Calculated properties

Crystal & Space group & System & Theory & Remark & E$_{em}$ for electron capture at q = +1 (vertical, if radiative) [eV] & Vertical absorption energy for exciting an electron from the defect at charge 0 to the conduction band [eV] & Vertical PL energy, valence band hole captured by the defect at q = 0 [eV] & Vertical optical transition energy for hole ionization at q = +1 [eV] \\
\hline
indium gallium zinc oxide & P2/m & Pt$_\text{Ga}$, cation-ordered structure, total magnetic moment 0 μB for q = +1 and 1 μB for q = 0 & HSE & such energies were too low in their lab check & 0.58 & 2.77 & 0.25 & 2.44 \\